Calculations on Rb2CuV2O12P2 (P21/c) with r²SCAN and HSE06 yield a strongest IR peak position of 985 1/cm, an integrated intensity of the strongest infrared absorption band of 2336 km/mol, an IR intensity summed over all modes of 13356 km/mol and a maximum polar LO phonon wavenumber of 1143 1/cm.

With r²SCAN+U, we obtain for Na2CoGeO4 (Pmn21) a phonon cutoff frequency of 798 1/cm, a frequency of the uppermost LO branch as q → 0 of 795 1/cm, a phonon band centre of 340 1/cm, a Debye temperature from the mean phonon frequency of 652 K, a largest phonon band gap of 121 1/cm and a ZPE of 63.2 meV/atom.